Crystal  Symmetry  Case  Method  Remark  Result
gas-phase reaction Pd(dmap)2 → Pd(dmap) + dmap  -  dmap: 1-dimethylamino-2-propoxo  PBE0-D3(BJ)  not checked against measurements  ΔH_diss(298 K) of the bond 379.1 kJ mol⁻¹; entropy change of the reaction at 298 K and 1 bar 251 J/(mol K)
bare W(110)  -  triethylaluminium adsorbed, 1.13 nm² cell  transition-state theory on r²SCAN+rVV10  a lower, reacted state exists  Arrhenius activation energy E_a,des for desorption of the intact molecule, T = 250 °C 2.74 eV; log10 of the desorption prefactor of the molecularly adsorbed species in s⁻¹ at 250 °C 20.1; decadic logarithm of the molecular desorption rate constant in s⁻¹ at 150 °C -12.6; decadic logarithm of the molecular desorption rate constant in s⁻¹ at 250 °C -6.3; decadic logarithm of the molecular desorption rate constant in s⁻¹ at 350 °C -2.1; decadic logarithm of the molecular desorption rate constant in s⁻¹ at 450 °C 0.9
aniline adsorbed on amorphous HfO2 with 6.7 F per nm²  -  coverage 0.84 per nm², intact  r²SCAN+rVV10  one small patch, and a learned potential made the glass; the surface is metastable, as it has a lower form  length of the shortest adsorbate-to-surface N-Hf bond 2.47 Å; largest adsorption-induced change in C-N bond length 0.048 Å; largest adsorption-induced change in N-H bond length 0.010 Å; maximum adsorption-induced C–C bond length change -0.010 Å
amorphous In₂O₃ (a-In₂O₃)  -  In atom (bonded to 6 O at 2.11 to 2.27 Å), defect-free quenched configuration #1  HSE06 on r²SCAN geometries  such values missed their lab check, which had only other elements; a learned potential made the glass  C_Q (e²qQ/h) of ¹¹⁵In -73 MHz
reaction CF₃Cl(g) + e⁻ → CF₂Cl⁺(g) + F(g) + 2e⁻  -  -  B2GP-PLYP-D3(BJ)//ωB97X-D3(BJ)  this method's mean absolute error is over its lab check's limit  thermochemical threshold at 0 K 13.63 eV
wurtzite AlN with La on 16.7% of the cation sites  -  stress-free, one quasi-random Al40La8N48 cell  r²SCAN  -  static dielectric constant perpendicular to c at fixed strain 11.23; ε_∥(0) for E ∥ c at fixed strain 13.20
Cu₂O(100) with a bridging OH density of 5.6 nm⁻², as a model of the native oxide on Cu  -  reaction O-H* + Mo(cht)(CO)3 → O-Mo(CO)3(cht·H)* (Mo(cht)(CO)3 = tricarbonyl(cycloheptatriene)molybdenum), 1.43 nm² supercell  optB88-vdW//r²SCAN+rVV10  not checked against measurements  ΔE_r for forming the adsorbed products from the non-interacting reactants -0.63 eV
α-cristobalite SiO2(101) with 4.9 single silanols per nm²  -  reaction O-Hf(NEt2)3* + H2O → O-Hf(NEt2)2(OH)* + HNEt2 (co-reactant's ligand exchange; following O-H* + Hf(NEt2)4 → O-Hf(NEt2)3* + HNEt2; the grafted Hf is bonded to one O and one OH of the surface), 1.63 nm² cell  rev-vdW-DF2//r²SCAN+rVV10  r2SCAN+rVV10 missed its lab check on barriers; a barrierless path may exist; a lower path may exist  barrier height referenced to the adsorbed state 0.60 eV; energy of the transition state above the separated reactants -0.19 eV; reverse reaction barrier relative to the adsorbed product state 0.57 eV; overall energy barrier including desorption (largest rise from any state to a later one) 0.65 eV
surface-bound BH on the (110) facet of molybdenum  -  surface cell area 1.12 nm²  rev-vdW-DF2  at best metastable in rev-vdW-DF2  average formation energy per adsorbed species at 23.2 per square nanometre, relative to BH₃ and H₂ in the gas phase -1.42 eV
2H-MoS₂  P6₃/mmc, #194  tungsten–oxygen defect pair (W_Mo–O_S), 2H polytype, at the measured lattice, charge 0, Cs symmetry, local vibrational mode: the 3rd highest of 3  HSE  may lie within the host's longitudinal optical band  harm. freq. 491 cm-1
low-density amorphous InGaZnO₄ (5.53 g/cm³)  -  O atom (bonded to 1 In, 1 Ga and 1 Zn; 2.73 Å from the defect) at an O vacancy (charge +2; the missing O was bonded to 2 In, 1 Ga and 1 Zn; nearest metals Ga at 2.0 Å, Zn at 2.0 Å, In at 2.2 Å, In at 2.7 Å and In at 2.8 Å)  r²SCAN  not checked against measurements; a learned potential made the glass; without the cell's charged background, about 0.2 eV higher per unit of positive charge; with the core hole its sign may differ  initial-state O 1s core-level binding energy shift relative to the O average in the defect-free film 0.19 eV; O 1s binding energy shift without final-state effects, relative to the same atom in the absence of the defect 0.16 eV
rutile TiO₂  -  hydrogen interstitial defect, charge 0, spin 1/2, about C1 symmetry, nucleus: Ti with 6 O at 1.90 to 2.01 Å, 3.56 Å from the atom with the most spin  r²SCAN on HSE06 geometries  hardly checked against measurements for such a metal; much of the isotropic part may be the PAW potential's error; the orbital term is left out, and may be large; in a test radical the isotropic part was over 25% off the all-electron value  ⁴⁷Ti Fermi contact term a_iso -2.78 MHz